{"formula": "Zr2HfCN2", "sg": "I4/mmm", "case": "P_C defect, 1 in every 5 substituted", "xc": "rev-vdW-DF2", "remark": "doubtful: it includes the strain energy of another functional's geometry", "energy of substitution [eV]": 1.43}
{"formula": "Al2GaAs3", "sg": "Pmn2_1", "case": "(100) facet, slab thickness = 12.1 Å", "xc": "DFT (PBEsol)", "ionisation energy [eV]": 5.22}
{"formula": "rhodium (Rh)", "case": "thin (0001)-oriented layer, approx. thickness 13 Å, Ni instead of the outermost Rh", "xc": "r2SCAN meta-GGA", "remark": "doubtful", "work function Φ [eV]": 4.49}
{"formula": "Ru4GeSi3", "sg": "P4/mmm", "xc": "PET-OMat-S (machine-learned potential)", "lowest zone-centre optic mode frequency (negative when imaginary) [cm⁻¹]": 68.99}